Computed values

Crystal  Space group  System  Functional  Remark  Result
PbGeSi3  R3m, rhombohedral  in the SnGeSi3 lattice  PBEsol  without LO-TO splitting  highest phonon wavenumber at q = 0 (without LO–TO splitting) 471 cm^-1
Sn4Zn2S3Se3  P3m1, trigonal  -  AM05+U  -  hole effective mass (harmonic mean over directions) 0.396 m₀
D022 tantalum trialuminide  I4/mmm, tetragonal  -  PBEsol  without LO-TO splitting  highest phonon wavenumber at q = 0 (without LO–TO splitting) 360 cm^-1
InAlSe3  R3c, rhombohedral  -  PBEsol  without LO-TO splitting  highest phonon wavenumber at q = 0 (without LO–TO splitting) 287 cm^-1